Calculated properties

At the DFT-PBEsol level, a (100)-oriented film of Pt2Ni3 (approximately 8 Å thick, {211} in cubic notation, with palladium replacing the outermost platinum) shows a calculated VBM–CBM gap of 0.00 eV.